Calculated properties

r2SCAN predicts that orthorhombic WCu (space group Pmmn) has a density of states within about 0.2 eV of the Fermi energy of 0.411 states/eV per atom, an average band velocity magnitude at E$_{F}$ of 5.435 10⁵ m/s, an orientationally averaged unscreened plasma frequency of 5.397 eV and a direction-averaged ρλ of 10.79 10⁻¹⁶ Ω m².